{"formula": "HfO4Zr", "sg": "Pc", "case": "Si(Hf)–W(Hf) pair, polar orthorhombic phase, Hf and Zr in alternate (001) planes, charge +2, C1 symmetry", "xc": "PBEsol at r²SCAN's lattice", "mean bond length d_Si–O from the defect Si to its 4 nearest O atoms (96-atom host supercell, 1×1×1 k-mesh) [angstrom]": 1.677}
{"formula": "monoclinic Ga2O3", "case": "Al(Ga)–Si(Ga) pair, charge +1, at a 6-fold site of Ga and a 4-fold site of Ga, Cs symmetry", "xc": "PBEsol at r²SCAN's lattice", "interatomic distance d_Si–O from the defect Si, averaged over 4 adjacent O atoms [angstrom]": 1.663, "interatomic distance d_Al–O from the defect Al, averaged over 3 adjacent O atoms [angstrom]": 1.885}